{"compound": "Cl6KLiV", "space_group": "C2, monoclinic", "method": "r2SCAN+U+rVV10", "formation energy [eV per atom]": -1.6}
{"compound": "Sb(SeO3)2", "space_group": "R3", "method": "r2SCAN+rVV10", "plasma frequency ωp [eV]": 1.86, "RMS Fermi velocity [×10⁵ m/s]": 2.87, "product of resistivity and mean free path [×10⁻¹⁶ Ω m²]": 42.0, "ħω_p,min [eV]": 0.75, "max. plasma freq. [eV]": 2.22, "electrical resistivity times electron mean free path (ρ·λ) for transport along the best axis [×10⁻¹⁶ Ω m²]": 30.0}
{"compound": "FeGaNiV", "space_group": "I-4m2, tetragonal", "method": "r2SCAN", "ρλ along the worst axis [×10⁻¹⁶ Ω m²]": 14.2}
{"compound": "CuOPdSe", "space_group": "P4/nmm, tetragonal", "method": "r2SCAN", "plasma frequency ωp [eV]": 3.39, "RMS Fermi velocity [×10⁵ m/s]": 4.34, "product of resistivity and mean free path [×10⁻¹⁶ Ω m²]": 18.8, "ħω_p,min [eV]": 3.34, "max. plasma freq. [eV]": 3.41, "electrical resistivity times electron mean free path (ρ·λ) for transport along the best axis [×10⁻¹⁶ Ω m²]": 18.2}
{"compound": "AgCl7CsPb2", "space_group": "I-4m2, tetragonal", "method": "r2SCAN+rVV10", "plasma frequency ωp [eV]": 2.08, "RMS Fermi velocity [×10⁵ m/s]": 3.94, "product of resistivity and mean free path [×10⁻¹⁶ Ω m²]": 48.7, "ħω_p,min [eV]": 0.16, "max. plasma freq. [eV]": 2.55, "electrical resistivity times electron mean free path (ρ·λ) for transport along the best axis [×10⁻¹⁶ Ω m²]": 32.5}
{"compound": "Bi2CaO8Pu", "space_group": "Cmmm, orthorhombic", "method": "r2SCAN", "Fermi-level DOS including spin-orbit effects [per eV per atom]": 0.07}
{"compound": "B2Rh6Sn5", "space_group": "P-62m, hexagonal", "method": "r2SCAN", "Re(ε) at 633 nm": 3.7, "optical dielectric constant (imaginary part, 633 nm)": 18}
{"compound": "Ca2MgS3", "space_group": "Immm, orthorhombic", "method": "HSE06", "calculated minimum direct energy gap [eV]": 4.28, "calculated E_gap with SO coupling [eV]": 3.64}
{"compound": "Ac3FeGa2O9", "space_group": "P-3m1", "method": "r2SCAN+U", "electron density-of-states effective mass [m₀]": 7.1, "NC (300 K) [per cm³]": 4.7e+20, "E(next same-spin CB) − E(lowest CB) [eV]": 0.04, "hole eff. mass [m₀]": 1.1, "m*_DOS,h [m₀]": 2.3, "effective density of states in the valence band at 300 K [per cm³]": 8.6e+19}
{"compound": "Pd5RhTe12", "space_group": "C2/m, monoclinic", "method": "r2SCAN+rVV10", "ρλ along the worst axis [×10⁻¹⁶ Ω m²]": 33.1}
{"compound": "AlCu2GaLa", "space_group": "I-4m2, tetragonal", "method": "r2SCAN", "optical reflectivity R at 450 nm [%]": 52, "optical reflectivity R at 550 nm [%]": 55, "optical reflectivity R at 633 nm [%]": 54, "optical reflectivity R at 650 nm [%]": 54}
{"compound": "Am2AtBr3", "space_group": "P6_3mc, hexagonal", "method": "r2SCAN+rVV10", "hole effective mass in the ab plane [m₀]": 2.5}
{"compound": "YTiAs2", "space_group": "R-3m", "method": "r2SCAN", "formation energy [eV per atom]": -1.3}
{"compound": "BaIr2Sn2", "space_group": "I4/mmm, tetragonal", "method": "r2SCAN", "rigidity modulus [GPa]": 31.0, "Young's modulus [GPa]": 85.0, "transverse contraction ratio": 0.37, "mass density [g/cc]": 10.8, "K [GPa]": 110, "universal anisotropy factor AU": 0.14}
{"compound": "MoTa4V", "space_group": "P4/mmm, tetragonal", "method": "r2SCAN", "average Bader volume of Ta [Å³]": 17.8, "average Bader volume of V [Å³]": 12.7, "average Bader volume of Mo [Å³]": 17.9}
{"compound": "Cs3PuSe6Th2", "space_group": "C2/m, monoclinic", "method": "r2SCAN+rVV10", "formation energy [eV per atom]": -1.8}
{"compound": "CuLa2Ni3Sn4", "space_group": "P-4m2, tetragonal", "method": "r2SCAN", "optical reflectivity R at 450 nm [%]": 41, "optical reflectivity R at 550 nm [%]": 44, "optical reflectivity R at 633 nm [%]": 44, "optical reflectivity R at 650 nm [%]": 43}
{"compound": "Mg3WRh4", "space_group": "I4/mmm", "method": "r2SCAN", "cell volume per atom [Å3/atom]": 15}
{"compound": "Mn9O16Zn3", "space_group": "P-4m2, tetragonal", "method": "r2SCAN+U", "n(Zn 3d) per atom summed over filled states": 9.9, "zinc 3d band centre (filled states only, valence band top at zero) [eV]": -5.40, "n(Mn 3d) per atom summed over filled states": 4.9, "manganese 3d band centre (filled states only, valence band top at zero) [eV]": -3.65, "n(O 2p) per atom summed over filled states": 5.2, "oxygen 2p band centre (filled states only, valence band top at zero) [eV]": -3.87}
{"compound": "CaSi3Sr4", "space_group": "I4/mcm, tetragonal", "method": "r2SCAN", "interband part of Im ε(ω) at a photon energy of 0.5 eV": 3.1, "interband part of Im ε(ω) at a photon energy of 0.75 eV": 6.9, "interband part of Im ε(ω) at a photon energy of 1 eV": 7.7, "interband part of Im ε(ω) at a photon energy of 1.25 eV": 7.6, "interband part of Im ε(ω) at a photon energy of 1.5 eV": 10, "interband part of Im ε(ω) at a photon energy of 2 eV": 13}
{"compound": "BaMgSe2", "space_group": "Pnma, orthorhombic", "method": "r2SCAN+rVV10 shifted to the HSE06 gap", "real part of the refractive index for E ∥ a at 589 nm": 2.44, "refractive index along the b axis at 589 nm": 2.40, "nc(589 nm)": 2.40}
{"compound": "CrGeOP", "space_group": "P4/nmm, tetragonal", "method": "r2SCAN", "magnetic moment [μB per atom]": 0.0}
{"compound": "La3NiIr2Zn3", "space_group": "P-62m", "method": "r2SCAN", "remark": "metallic, and in good metals electrons carry most of the heat", "Pugh's ratio B/G": 6.86, "speed of longitudinal sound waves [km/s]": 3.25, "shear-wave speed cs [km/s]": 1.13, "average elastic wave velocity vm [km/s]": 1.29, "ΘD [K]": 140, "theoretical minimum κL [W/(m K)]": 0.41}
{"compound": "HfTiPd4Zn2", "space_group": "P4/mmm", "method": "r2SCAN", "average Bader charge of Hf [e]": 1.81, "average Bader charge of Ti [e]": 1.54, "average Bader charge of Pd [e]": -0.95, "average Bader charge of Zn [e]": 0.23}